| Formula | Space group | Case | Functional | Remark | Result |
|---|---|---|---|---|---|
| ordered Hf0.5Zr0.5O2 | Pc | nearest-neighbor H_{i}–Y_{Zr} pair, polar orthorhombic phase, Hf and Zr in alternate (001) planes, charge -1, spin 1/2, about C1 symmetry, nucleus: Zr with 7 O at 2.05 to 2.25 Å, 3.53 Å from the atom with the most spin | HSE06 hybrid DFT | this charge is never the stable one | local spin population from Voronoi analysis 0.017 electrons; integrated s spin density inside the atomic PAW sphere 0.004 electrons; d-orbital spin population in the atom's PAW sphere 0.014 electrons |
| amorphous Ga-Zn oxide (Ga:Zn = 1:5) | - | O atom (bonded to 2 Ga and 1 Zn at 1.82 to 2.05 Å), defect-free, quenched sample 4 | LAK on r²SCAN geometries | such values missed their lab check; a learned potential made the glass | ¹⁷O quadrupole coupling C_Q (eQV_zz/h) 4.95 MHz |
| F at a subsurface interstitial site of Rh(110) | - | most stable subsurface site at depths of 2.15 to 4.3 Å, 1.6 F per nm² | r²SCAN+rVV10 on rescaled rev-vdW-DF2 geometries | the same calculation in rev-vdW-DF2 missed its lab check on pure metals | absorption energy of fluorine with respect to gaseous HF minus half a molecule of H2 (negative values are exothermic) 5.12 eV; relative energy vs. surface F 5.49 eV |
| monoclinic Ga2O3 | - | Bi_{Ga}, Ga(oct) site, charge state 0, [defect] = 1 × 10²⁰ cm⁻³ | r²SCAN + T-matrix and Boltzmann transport | this method missed its lab check; the longest shear waves are probably too slow | mean inverse phonon lifetime at 1 THz from the defect mass difference alone 0.39 ns⁻¹ |
| Si2H6* → SiH3SiH2* + H*, Co/Si-terminated CoSi(100), 1.3 iPr-amd nm⁻² precoverage | - | 1.56 nm² cell, iPr-amd: N,N'-diisopropylacetamidinate | RPBE//rev-vdW-DF2 | the clean surface's cell may differ in width | transition-state destabilisation relative to the clean surface, both energies referenced to the gas (positive = less stable) 0.79 eV |
| argutite (GeO2) | - | Ag_{Ge}, charge -1, spin 1, about D2h symmetry, nucleus: O with 2 Ge at 1.82 to 1.84 Å and 1 Ag at 2.06 Å, 2.06 Å from the atom with the most spin, mean of 4 alike | r²SCAN on HSE06 geometries | in a test radical the isotropic part was over 25% off the all-electron value | Fermi contact hyperfine coupling a_iso of ¹⁷O -43.2 MHz; uniaxial hyperfine constant b of the oxygen-17 nucleus (A∥ = a + 2b) -15.2 MHz |
| GaP (F-43m) with Cd replacing 1.56% of the Ga atoms (3.9×10²⁰ cm⁻³) | - | periodic dopants in charge state q = 0, undoped lattice parameters from r2SCAN, w/o SOC | TASK on r²SCAN geometries | not checked against measurements | valence-band shift ΔE_v relative to the undoped crystal, aligned at the host cores 0.098 eV; Bloch spectral weight of the VB edge 88 %; Cd share of the VB edge 3.1 %; doping-induced conduction band edge shift (aligned at the host cores) 0.032 eV; fraction of spectral weight preserved at the conduction band edge 98 %; Cd contribution to the conduction band minimum 0.4 % |
| thermal ALD of Ir on Ir(211) from Ir(MeCp)(chd), then O3 | - | doses: 10 Pa for 2 s then 100 Pa for 10 s, with 5 s purges, chd: 1,3-cyclohexadiene | a mean-field microkinetic model on RPBE//rev-vdW-DF2 (worse than guessing on published processes) | this model missed its lab check; every site acts as a step edge in the model; the precursor already loosens a ligand as it lands; the model has no sink for the precursor's carbon, so any that stays limits growth; crowding rests on a rough rule; saturation is unsure, as dense layers rebuild the surface; etching, with solid C favoured; that may be false, as this functional puts deposition too far uphill; etching may be this functional's error | net number of Ir atoms deposited per unit area per cycle at 100 °C -6.6e+06 atoms/nm² |
| gas-phase dissociative ionization e⁻ + WCl5(NHtBu) → WCl4(NHtBu) + Cl⁺ + 2 e⁻ | - | - | ωB97M-V//ωB97X-D3(BJ) | not checked against measurements | thermodynamic threshold (T = 0 K) 14.75 eV |
| amorphous 10:1:1 indium-gallium-zinc oxide | - | In atom (bonded to 6 O; 3.88 Å from the defect) at an O vacancy holding two H (charge +2; as one H on metal and a hydroxyl; the missing O was bonded to 2 Ga and 1 Zn; nearest metals Ga at 1.8 Å, Zn at 1.9 Å, Ga at 2.8 Å, Ga at 3.2 Å and In at 3.5 Å) | r2SCAN meta-GGA | such values missed their lab check, which had only other elements; a learned potential made the glass | ¹¹⁵In nuclear quadrupole coupling constant (C_Q) -156 MHz; electric field gradient asymmetry parameter 0.75 |
| amorphous 3:1:1 indium-gallium-zinc oxide | - | O atom (of a hydroxyl; neighbours Ga at 1.92 Å (which has 6 O), Zn at 2.03 Å (5 O), In at 2.59 Å (6 O); H at 0.984 Å; 0.98 Å from the defect) at interstitial H (charge +1; as a hydroxyl; nearest metals Ga at 2.4 Å, Zn at 2.4 Å, Zn at 2.7 Å, In at 3.0 Å and In at 3.2 Å) | LAK with a full core hole on r²SCAN geometries | such values missed their lab check; a learned potential made the glass | O K-edge absorption onset shift relative to the same atom without the defect 2.07 eV; O K-edge XANES centroid shift (same atom, with defect minus without) 0.92 eV |
| Au substituting for Ru in amorphous Ru70Ta30 | - | averaged over the different sites | PBEsol on r²SCAN geometries | not checked against measurements; a learned potential made the glass | ΔE_sub, reference: bulk Au, bulk Ru 0.68 eV |